Calculated properties

reaction AlH(CH3)2* → Al(CH3)2* + H* on Al-terminated γ-TiAl(110) precovered with 7.3 I per nm², 1.37 nm² cell / rev-vdW-DF2 (remark: this method missed its lab check on clean surfaces' barriers; the surface itself rearranges; the layer rearranges into a lower form than its reference; an adsorbed state may be short-lived; the layer has a lower arrangement that the search missed; counts from the reactant's rearranged layer; the search may have missed a lower arrangement of the layer; may include a further rebuilding of the surface; the barrier may be too low, as DFT didn't follow the whole path) / activation barrier from the adsorbed reactant: 0.39 eV / reverse activation barrier from the separately adsorbed products: 1.30 eV
CH$_{3}$CH$_{2}$I* → CH$_{2}$CH$_{2}$I* + H* on Ru(0001) precovered with 2.0 CH$_{2}$CHCHCH$_{2}$/nm², 1.02 nm² cell / optB88-vdW//rev-vdW-DF2 (remark: the same calculation in rev-vdW-DF2 missed its lab check on clean surfaces' barriers; the saddle is mainly another motion than the bond's breaking; further bonds break past the saddle; the top lies below the separated reactants or products) / activation barrier from the adsorbed reactant: 0.18 eV
reaction cyclo[C(CC)CHCHCHCH]* → CHCHCHCHCCC* on Mo(110) precovered with 10.7 O per nm², 1.12 nm² cell / rev-vdW-DF2 (remark: this method missed its lab check on clean surfaces' barriers; the layer rearranges into a higher form than its reference, and a lower one may exist; the layer has a lower arrangement that the search missed; the barrier may be far too high, as the path may not begin at the reactant's lowest pose) / activation barrier from the adsorbed reactant: 1.41 eV / reverse activation barrier from the adsorbed product: 0.87 eV
CH$_{2}$OH* → HCHO* + H* on Si-terminated HfSi(210) (b < c < a) / rev-vdW-DF2 (remark: this method missed its lab check) / activation barrier from the adsorbed reactant: 0.57 eV
elementary step CNH* → NH* + C* on the Al/Cu-terminated (101) surface of θ-CuAl$_{2}$ / RPBE//rev-vdW-DF2 / activation barrier from the adsorbed reactant: 0.92 eV
decomposition of adsorbed SiHCl$_{3}$ to adsorbed SiHCl$_{2}$ and adsorbed Cl on silicon-terminated tetragonal MoSi$_{2}$(112) with 8.1 preadsorbed chlorine atoms per square nanometer, 1.24 nm² cell / r2SCAN+rVV10//rev-vdW-DF2 (remark: the same calculation in rev-vdW-DF2 missed its lab check on clean surfaces' barriers; the surface itself rearranges; the layer has a lower arrangement that the search missed; the layer rearranges into a higher form than its reference, and a lower one may exist; may include a further rebuilding of the surface) / activation barrier from the adsorbed reactant: 3.00 eV
surface reaction TaI$_{2}$_ad → TaI_ad + I_ad on Al-terminated Al$_{3}$Ta(110) in the presence of 9.3 coadsorbed C per nm², 1.4 nm² cell / RPBE//rev-vdW-DF2 (remark: the surface itself rearranges; the layer rearranges into a lower form than its reference; a pose with a barely broken bond is lower; an adsorbed state may be short-lived; the layer has a lower arrangement that the search missed; counts from the reactant's rearranged layer; the top may be too high, as its layer is in a higher form than the reactant's; the search may have missed a lower arrangement of the layer; may include a further rebuilding of the surface) / activation barrier from the adsorbed reactant: 0.29 eV
dissociation of adsorbed Ta(N(CH$_{3}$)$_{2}$)5(NH$_{3}$) into adsorbed Ta(N(CH$_{3}$)$_{2}$)4(NH$_{3}$) and adsorbed N(CH$_{3}$)$_{2}$ on N-terminated ε-TaN(10$\bar{1}$1) / optB88-vdW//rev-vdW-DF2 (remark: the same calculation in rev-vdW-DF2 missed its lab check) / activation barrier from the adsorbed reactant: 0.00 eV
reaction Ta(Cp)* → Ta(cyclo[CCHCHCHCH])* + H* on Si-terminated TaSi2(10-12) precovered with 11.8 Si per nm², 1.53 nm² cell / RPBE//rev-vdW-DF2 / activation barrier from the adsorbed reactant: 2.18 eV / reverse activation barrier from the separately adsorbed products: 1.78 eV / energy of the transition state less that on the clean surface, both relative to the gas: 0.06 eV
NH$_{3}$* → NH$_{2}$* + H* on Ir(111) with 2.5 Me-amd per nm², 1.61 nm² cell, Me-amd: N,N'-dimethylacetamidinate / optB88-vdW//rev-vdW-DF2 (remark: the same calculation in rev-vdW-DF2 missed its lab check on clean surfaces' barriers) / activation barrier from the adsorbed reactant: 1.09 eV / reverse activation barrier from the separately adsorbed products: 0.89 eV
reaction Co(iPr-dad)* → Co(CH3CH(CH3)NCHCNCH(CH3)CH3)* + H* on Co/Si-terminated CoSi2(110), iPr-dad: 1,4-diisopropyl-1,4-diazabutadiene / r2SCAN+rVV10//rev-vdW-DF2 (remark: the same calculation in rev-vdW-DF2 missed its lab check; the barrier may be too low, as DFT didn't follow the whole path; the barrier may be far too high, as the path may not begin at the reactant's lowest pose) / activation barrier from the adsorbed reactant: 0.89 eV
*Ti(CH$_{3}$)Cl$_{3}$ decomposition to *TiCl$_{3}$ + *CH$_{3}$ over the Al-terminated (110) facet of Al$_{3}$Ti already covered by 17.1 H adatoms per nm², 1.4 nm² cell / rev-vdW-DF2 (remark: this method missed its lab check on clean surfaces' barriers; the saddle has no imaginary mode on a rigid slab; the layer rearranges into a higher form than its reference, and a lower one may exist; the search may have missed a lower arrangement of the layer) / activation barrier from the adsorbed reactant: 0.20 eV
the reaction SiH2Cl2* → SiH2Cl* + Cl* on Ni/Si-terminated NiSi(111) precovered with 1.9 dmap per nm², 1.54 nm² cell, dmap: 1-dimethylamino-2-propoxide / RPBE//rev-vdW-DF2 (remark: an adsorbed state may be short-lived; only a state on top of the layer, and a chemisorbed one may have been missed; the layer has a lower arrangement that the search missed; the barrier may be too high, as the path starts above the reactants' lowest state; only an estimate, as no saddle converged; the reactant is unbound in this method, so this means little) / activation barrier from the adsorbed reactant: 1.44 eV
reaction Ni(EtCp)2* → Ni(EtCp)* + (EtCp)* on Al/Ni-terminated NiAl(110) precovered with 2.4 (EtCp) per nm², 1.64 nm² cell / r2SCAN+rVV10//rev-vdW-DF2 (remark: the same calculation in rev-vdW-DF2 missed its lab check on clean surfaces' barriers; the layer rearranges into a higher form than its reference, and a lower one may exist; the search may have missed a lower arrangement of the layer; DFT didn't follow the whole path; the saddle is mainly another motion than the bond's breaking) / activation barrier from the adsorbed reactant: 2.64 eV / energy of the transition state relative to the gas-phase reactant: 1.68 eV
the reaction CH3CH2CH2CH3* → CH3CH2CH2CH2* + H* on Al/Ru-terminated RuAl(110) / RPBE//rev-vdW-DF2 (remark: the reactant is unbound in this method, so this means little) / activation barrier from the adsorbed reactant: 0.81 eV
CH$_{3}$CH(CH$_{3}$)NCHCHNC(CH$_{3}$)CH$_{3}$(ads) → CH$_{3}$CH(CH$_{3}$)NCHCNC(CH$_{3}$)CH$_{3}$(ads) + H(ads) on the Ni(111) surface / optB88-vdW//rev-vdW-DF2 (remark: the same calculation in rev-vdW-DF2 missed its lab check) / activation barrier from the adsorbed reactant: 0.49 eV
decomposition of surface-bound CH$_{3}$CH$_{2}$CH$_{3}$ to surface-bound CH$_{3}$CH$_{2}$CH$_{2}$ and H on Si-terminated ZrSi$_{2}$(021) (c < a < b) / optB88-vdW//rev-vdW-DF2 (remark: the same calculation in rev-vdW-DF2 missed its lab check; the barrier may be too low, as DFT didn't follow the whole path) / activation barrier from the adsorbed reactant: 1.34 eV / energy of the transition state relative to the gas-phase reactant: 0.97 eV
the reaction HCOOH* → HCO* + OH* on Rh(211) precovered with 1.7 acac per nm², 1.78 nm² cell, acac: acetylacetonate / r2SCAN+rVV10//rev-vdW-DF2 (remark: the same calculation in rev-vdW-DF2 missed its lab check on clean surfaces' barriers; the slab's lower magnetic state isn't used) / activation barrier from the adsorbed reactant: 0.47 eV / reverse activation barrier from the separately adsorbed products: 1.17 eV
the reaction SiH3N(CH3)2* → SiH2N(CH3)2* + H* on Co/Si-terminated CoSi(100) precovered with 8.5 Cl per nm², 1.17 nm² cell / r2SCAN+rVV10//rev-vdW-DF2 (remark: the same calculation in rev-vdW-DF2 missed its lab check on clean surfaces' barriers; the surface itself rearranges; the energy of spin polarization is rev-vdW-DF2's; the layer rearranges into a higher form than its reference, and a lower one may exist; the slab's lower magnetic state isn't used) / activation barrier from the adsorbed reactant: 0.63 eV
elementary step Mo(NH$_{3}$)P(PF$_{3}$)$_{2}$* → MoP(PF$_{3}$)$_{2}$* + NH$_{3}$* on the Mo/N termination of β-Mo$_{2}$N(001) / r2SCAN+rVV10//rev-vdW-DF2 (remark: the same calculation in rev-vdW-DF2 missed its lab check) / activation barrier from the adsorbed reactant: 1.11 eV
reaction Si$_{3}$H$_{8}$* → SiH$_{3}$SiHSiH$_{3}$* + H* on Si-terminated NbSi$_{2}$(10$\bar{1}$2) precovered with 7.8 CH$_{3}$O per nm², 1.53 nm² cell / RPBE//rev-vdW-DF2 (remark: the surface itself rearranges; an adsorbed state may be short-lived; it may split as it lands; the barrier may be too low, as DFT didn't follow the whole path; the reactant is unbound in this method, so this means little) / activation barrier from the adsorbed reactant: 2.53 eV
decomposition of chemisorbed or physisorbed NH$_{2}$ to surface-bound NH and H on Si/Ti-terminated Ti$_{5}$Si$_{3}$(0001) / r2SCAN+rVV10//rev-vdW-DF2 (remark: the same calculation in rev-vdW-DF2 missed its lab check; run without spin, with rev-vdW-DF2's change with spin added; the program warned about an electronic state) / activation barrier from the adsorbed reactant: 0.44 eV
decomposition of chemisorbed or physisorbed HfH(NH$_{2}$)Cl to surface-bound HfH(NH$_{2}$) and Cl on Hf/N-terminated HfN(100) / optB88-vdW//rev-vdW-DF2 (remark: the same calculation in rev-vdW-DF2 missed its lab check) / activation barrier from the adsorbed reactant: 0.69 eV
reaction SiH3CH3* → CH3* + SiH3* on Si-terminated PtSi(011) (axes b < a < c) precovered with 17.7 Pt per nm², 1.58 nm² cell / optB88-vdW//rev-vdW-DF2 (remark: the same calculation in rev-vdW-DF2 missed its lab check on clean surfaces' barriers; an adsorbed state may be short-lived; it may split as it lands; only an estimate, as no saddle converged) / activation barrier from the adsorbed reactant: 0.74 eV